DFT-LDA run on Ti2ZnAl3 in Cmmm, (100) surface, 7.7 Å film finished: WF = 3.92 eV
DFT (PBEsol) run on Ti3TaAl2N2 in P3m1, neutral Al vacancy (V_{Al}) (next to 6 Al and 6 Ti), 32-atom simulation cell finished: DOS near EF (about ±0.4 eV) = 0.541 states/eV per atom
HSE06 hybrid DFT run on NbPt6Ni2 in C2/m, (100) surface plane, 11.0 Å thick film (remark: doubtful: it includes the strain energy of another functional's geometry) finished: surface energy = 1.85 J/m2
PET-OMAD-S (machine-learned potential) run on ordered PbS0.25Se0.25Te0.5 in Cm, (010) surface plane, 6.6 Å thick film finished: surface energy = 0.50 J/m2
DFT-LDA run on Ag2PdF4 in P21/c finished: electron effective mass m* = 1.50 mₑ
sX-LDA run on RbKMgH4 in I4mm, (100) surface plane, 6.1 Å thick film finished: calculated Eg^dir = 2.781 eV
MACE-MPA-0 (machine-learned potential) run on PdNiIn3 in P-3m1 finished: atomic volume = 19.5 A^3/atom
DFT (PBEsol) run on Zr2ZnN in R-3m finished: atomic volume = 15.7 A^3/atom
HSE06+D3(BJ) run on InGa5Te4S2 in Cm, atomically thin sheet, 1L finished: electron effective mass m* = 0.32 mₑ
HSE06 hybrid DFT run on RbNaCdO2 in C2/c finished: calculated VBM–CBM gap = 2.45 eV
r2SCAN meta-GGA run on ScCoP in Pnma, (010) surface plane, 3.7 Å thick film finished: surface energy = 2.00 J/m2
DFT-LDA run on NiAs-type AlAs in P63/mmc, substitutional Cu impurity at the Al site (Cu_{Al}), doped with 16.7% copper finished: DOS near EF (about ±0.4 eV) = 0.380 states/eV per atom
HSE06 hybrid DFT run on ordered In0.4Al0.6P0.6As0.4 in Imm2, (100) surface plane, 8.1 Å thick film finished: surface energy = 0.75 J/m2
HSE06+D3(BJ) run on Ni5SiSe2 in I4/mmm, atomically thin sheet, layer count 3 finished: calculated VBM–CBM gap = 0.00 eV
DFT (PBEsol) run on Mg3Rh2Cu in P4/mmm, (101) surface, 11.9 Å film finished: WF = 3.64 eV
PET-MAD-S 1.6 (machine-learned potential) run on MgSn5Te6 in C2/m, substitutional Bi impurity at the Sn site (Bi_{Sn}) (site 2 of 3), substituted fraction x = 1/15 finished: substitution energy E_sub = 0.27 eV
DFT (PBEsol) run on YSe2 in P-1 finished: atomic volume = 25.6 A^3/atom
DFT-LDA run on Ba2Nb2O7 in Cmc21, Hf substituting for Nb (6-fold site), 1 in 8 finished: total spin magnetic moment of the cell = 0.998 μ_B, largest on-site spin moment = 0.378 μ_B
DFT (PBEsol) run on MgZr2As2 in P4/mbm, substitutional Ti impurity at the Zr site (Ti_{Zr}), substituted fraction x = 1/12 finished: substitution energy E_sub = 0.52 eV
MACE-MPA-0 (machine-learned potential) run on Ba2PtPdGa6 in R-3m, substitutional Al impurity at the Ga site (Al_{Ga}), substituted fraction x = 1/18 finished: substitution energy E_sub = -0.05 eV
SevenNet-l3i5+D3(BJ) (machine-learned potential) run on beta-NaFeO2-type ZnGeN2, (010) surface plane, 16.0 Å thick film finished: surface energy = 2.10 J/m2
DFT (PBEsol) run on Yb4Rh7As6 in Im-3m, neutral Yb vacancy (V_{Yb}), 34-atom simulation cell finished: avg. 1NN radial relaxation around the defect (+ outward, − inward) = -0.064 Å, maximum host-atom displacement = 0.092 Å
HSE06 hybrid DFT run on ZrTaIr2 in P4/mmm, (110) surface, 10.5 Å film finished: calculated VBM–CBM gap = 0.00 eV
r2SCAN meta-GGA run on ordered Cd0.4Hg0.4Zn0.2S in Cm, neutral Cd vacancy (V_{Cd}) (site 1 of 2), 50-atom simulation cell finished: avg. 1NN radial relaxation around the defect (+ outward, − inward) = -0.175 Å, maximum host-atom displacement = 0.217 Å